Crystal & System & Theory & Remark & Result \\
\hline
non-defective In-O bond near the Al₂O₃-on-In₀.₅Ga₀.₅As(001) interface (cation-terminated) & 0.5 Å into the amorphous Al2O3 from interface 1, the upper cation-terminated (001) face of In0.5Ga0.5As against Al2O3, total charge 0, reaction: In-O + H2O → In-OH + H-O & r²SCAN + harmonic transition-state theory & one path at one site in one model; only H's modes are counted, with one too many at the saddle; no tunnelling; not checked against measurements & kf,H/kf,D at 125 °C 1.0; kf,H/kf,D at 400 °C 1.0 \\
O vacancy close to the Ge(001)/GeO₂ interface & 5.1 Å into the amorphous GeO2 from interface 2, total charge +1, reaction: among the atoms of Ge-H-Ge, a step that breaks Ge-H and forms O-H & r²SCAN + harmonic transition-state theory & one path at one site in one model; a more direct path may be much lower; more than one step, with one saddle converged; only H's modes are counted; no tunnelling; not checked against measurements & kf,H/kf,D at 125 °C 2.0; kf,H/kf,D at 400 °C 1.6; kinetic isotope effect on the reverse rate constant, kH/kD, at 125 °C 3.9; kinetic isotope effect on the reverse rate constant, kH/kD, at 400 °C 2.4 \\